DFT results

## first intermediate in the aqueous cleavage of the Ge-N bond of GeF3-NHGe(OH)3 (a cluster model of the oxidised surface of a nitride of Ge) by acid hydrolysis with H3O⁺, 3 further explicit waters, etchant at 1 mol/L, associative path; at this point: adduct
ωB97M-V/SMD//B3LYP-D4 results
Wiberg bond order (WBO) of the germanium–nitrogen bond to the leaving group: 0.83
IAO net charge q(Ge) of the central atom: 1.86 e
IAO partial charge of the leaving nitrogen atom: -1.10 e
Wiberg bond index (WBI) for the new Ge-O bond: 0.44